Computed values

Crystal; Symmetry; Case; Method; Remark; Result
diamond cubic silicon; -; complex formed by an interstitial Cu atom and a substitutional In dopant (Cu_i–In_Si), charge 0, atom: Si with 3 Si at 2.33 to 2.36 Å, 1 Cu at 2.41 Å and 1 In at 2.60 Å, 2.4 Å from the defect; PBEsol ΔSCF on r²SCAN geometries; "such values missed their lab check; one k-point can split like atoms by about 0.3 eV; the frozen core may make Si's shifts 10 to 20% too large"; Si 2p binding energy shift with respect to the pristine bulk -0.25 eV
SiO2 film on (11-20)-oriented 4H-SiC; -; "Si atom (bonded to 4 C at 1.78 to 1.90 Å; bonded to the added C; 5.1 Å into the 4H-SiC from the interface) at interstitial C (charge 0; spin moment 2 μB; 6.4 Å into the 4H-SiC from the interface) in a stack"; PBEsol ΔSCF on HSE06 geometries; "atoms' shifts narrowly missed their lab check; one small model of the interface; the mean of any spin-split line; the frozen core made Si's shifts 12% too large in test molecules"; EB(Si 2p, with defect) − EB(Si 2p, same atom without defect) -0.35 eV
SiO2 on Si(001) (model 3); -; "Si atom (bonded to 3 O at 1.63 to 1.65 Å and 1 Si at 2.39 Å; 1.8 Å from the defect's centre; 0.1 Å into the amorphous SiO2 from the interface) at a Si vacancy (charge 0; 0.6 Å into the Si from the interface) in a stack"; PBEsol ΔSCF on HSE06 geometries; "atoms' shifts narrowly missed their lab check; one small model of the interface; includes a wider rearrangement of the stack; atoms move off their sites; the frozen core made Si's shifts 12% too large in test molecules; includes this model's interface dipole"; "Si 2p core-level binding-energy shift ΔEB from the average peak position inside the pristine silicon 2.72 eV; ΔE_init(Si 2p) relative to the mean binding energy inside the defect-free Si 1.61 eV; Si 2p final-state shift, referenced to the mean peak position in the interior of the pristine Si 1.11 eV"
a-SiO2/a-InGaZnO4 stack; -; "Si atom (bonded to 3 O at 1.62 to 1.66 Å and 1 Si at 2.50 Å; 1.5 Å from the defect's centre; 2.6 Å into the amorphous SiO2 from the interface) at an O vacancy (charge 0; 3.0 Å into the amorphous SiO2 from the interface) in a stack"; r²SCAN ΔSCF on HSE06 geometries; "atoms' shifts narrowly missed their lab check; one small model of the interface; the frozen core made Si's shifts 12% too large in test molecules"; core-level shift (CLS) of Si 2p from its mean binding energy inside the pristine (defect-free) amorphous SiO2 -0.34 eV
disilicon dinitride oxide (Si2N2O); No. 36; complex formed by a vacant N site and an O-on-N antisite defect (Va_N–O_N), charge -2, atom: Si with 1 O at 1.67 Å, 2 N at 1.75 to 1.81 Å and 1 Si at 2.36 Å, 2.7 Å from the defect; HSE06 ΔSCF on r²SCAN geometries; "such values missed their lab check; the frozen core may make Si's shifts 10 to 20% too large"; Si 2p binding energy shift with respect to the pristine bulk -2.96 eV
low quartz (silica); -; Ge-for-Si substitution (Ge_Si), charge 0, atom: Si with 4 O at 1.61 to 1.62 Å, 4.9 Å from the defect; r²SCAN ΔSCF; "such values missed their lab check; the frozen core may make Si's shifts 10 to 20% too large"; "Si 2p binding energy shift with respect to the pristine bulk 0.03 eV; Si 2p initial-state CLS vs. defect-free bulk 0.04 eV; ΔEB(Si 2p) due to final-state effects (vs. the pristine host) -0.01 eV"
HfO2/SiO2 on strained Si0.75Ge0.25(001) lattice-matched in plane to Si; -; "Si atom (bonded to 2 O at 1.63 to 1.64 Å, 1 Si at 2.36 Å and 1 Ge at 2.45 Å; 4.6 Å from the defect's centre; 0.2 Å into the Si0.75Ge0.25 from the Si0.75Ge0.25/SiO2 interface at the channel's upper face) at interstitial H (charge +1; 0.9 Å into the Si0.75Ge0.25 from the Si0.75Ge0.25/SiO2 interface at the channel's upper face) in a stack"; r²SCAN ΔSCF on HSE06 geometries; "atoms' shifts narrowly missed their lab check; one small model of the interface; the alloy is an ordered stand-in; the frozen core made Si's shifts 12% too large in test molecules"; EB(Si 2p) − ⟨EB⟩(Si 2p inside defect-free Si0.75Ge0.25) 2.24 eV
non-crystalline SiO2 on the (010) plane of beta-phase Ga2O3; -; "Si atom (bonded to 4 O at 1.60 to 1.62 Å; 6.4 Å into the amorphous SiO2 from the interface) in a stack"; r²SCAN ΔSCF on HSE06 geometries; "atoms' shifts narrowly missed their lab check; one small model of the interface; the frozen core made Si's shifts 12% too large in test molecules"; core-level shift (CLS) of Si 2p from its mean binding energy at interior sites of the amorphous SiO2 0.00 eV